crystal  case  method  remark  electric quadrupole coupling constant C_Q of the O-17 nucleus [MHz]
InGaZnO4 (amorphous, low density, 5.24 g/cm³)  O atom (bonded to 2 Ga and 1 Zn; 3.00 Å from the defect) at an O vacancy holding two H (charge +2; as one H on metal and a hydroxyl; the missing O was bonded to 2 Ga and 1 Zn; nearest metals Ga at 1.7 Å, Ga at 1.9 Å, In at 4.0 Å, Ga at 4.0 Å and Zn at 4.2 Å)  LAK on r2SCAN geometries  such values missed their lab check; a learned potential made the glass  4.45
amorphous In-Ga-Zn oxide (In:Ga:Zn = 2:1:3)  O atom (bonded to 4 In; 3.81 Å from the defect) at interstitial H (charge +1; as a hydroxyl; nearest metals Zn at 2.3 Å, In at 2.3 Å, Zn at 2.4 Å, Ga at 2.7 Å and Zn at 3.0 Å)  HSE06 on r2SCAN geometries  such values missed their lab check; a learned potential made the glass; the sign means little, as η is near 1  1.49